First-principles data

HSE06+D3 gives NaAuCO3 (Cmmm, no. 65) a magnetic moment per atom of 0.00 μ_B/atom.

r2SCAN+rVV10 predicts that KNa2BN2 (I4/mmm, no. 139) has a magnetic moment per atom of 0.00 μ_B/atom.

r²SCAN gives BeSiP2 (Pna21, no. 33) a magnetic moment per atom of 0.00 μ_B/atom.

r2SCAN+rVV10 predicts that Rb2CuInCl6 (R-3m) has a magnetic moment per atom of 0.00 μ_B/atom.

r²SCAN predicts that La2AlVO6 (P21/c, no. 14) has a magnetic moment per atom of 0.00 μ_B/atom.

GGA-PBE predicts that La3W2N7 (I4/mmm) has a magnetic moment per atom of 0.00 μ_B/atom.

r2SCAN+D3 predicts that Ca(OH)2·3H2O (P1, no. 1) has a magnetic moment per atom of 0.00 μ_B/atom.

r2SCAN+rVV10 predicts that SbPO4 (P21/m, no. 11) has a magnetic moment per atom of 0.00 μ_B/atom.

r2SCAN+U gives Li7Mn2O9 (Cm) a magnetic moment per atom of 0.17 μ_B/atom.

r²SCAN predicts that Li2MoO4 (P-1, no. 2) has a magnetic moment per atom of 0.00 μ_B/atom.

r²SCAN predicts that NdMnNi3B (P6/mmm, no. 191) (remark: 4f moments left out; the magnetic order is undecided) has a magnetic moment per atom of 0.71 μ_B/atom.

r2SCAN+rVV10 predicts that HoScO2Cl2 (Pmma, no. 51) (remark: 4f moments left out) has a magnetic moment per atom of 0.00 μ_B/atom.

GGA-PBE gives MgIn3 (I4/mmm, no. 139) a magnetic moment per atom of 0.00 μ_B/atom.

GGA-PBE gives Li2MnTeO6 (Pnn2, no. 34) a magnetic moment per atom of 0.00 μ_B/atom.

r²SCAN predicts that NaY(PO4)F (C2/m) has a magnetic moment per atom of 0.00 μ_B/atom.

GGA-PBE predicts that CaY2As2Br2 (R-3m) has a magnetic moment per atom of 0.00 μ_B/atom.

r2SCAN+D4 gives (ClO2)ClO4 (Cc) a magnetic moment per atom of 0.00 μ_B/atom.

GGA-PBE gives RbPN2 (R-3m, no. 166) a magnetic moment per atom of 0.00 μ_B/atom.

r²SCAN gives ScPtCu (Pnma) a magnetic moment per atom of 0.00 μ_B/atom.

vdW-DF-cx predicts that TlSnIrBr6 (R3, no. 146) has a magnetic moment per atom of 0.00 μ_B/atom.

r2SCAN+rVV10 gives Nb2CBr2 (R-3m) a magnetic moment per atom of 0.00 μ_B/atom.

GGA-PBE predicts that CaZnSbF (P4/nmm, no. 129) has a magnetic moment per atom of 0.00 μ_B/atom.

r2SCAN+rVV10 gives GdIrZn3Ga (Cmcm, no. 63) (remark: the magnetic order is undecided) a magnetic moment per atom of 0.00 μ_B/atom.

r²SCAN predicts that KFe(CN)3 (R-3m, no. 166) has a magnetic moment per atom of 0.00 μ_B/atom.